Computed values

InGaZnO₄ in the amorphous phase, O atom (bonded to 1 In and 2 Ga; 3.26 Å from the defect) at an O vacancy (charge 0; the missing O was bonded to 2 Ga and 1 Zn; nearest metals Ga at 2.3 Å, Zn at 2.7 Å, Ga at 3.1 Å, Ga at 3.2 Å and Zn at 3.5 Å) | r2SCAN (remark: such values missed their lab check; a learned potential made the glass; includes a lasting rearrangement of the glass) | ¹⁷O quadrupolar coupling constant C_Q: 4.01 MHz | ηQ: 0.72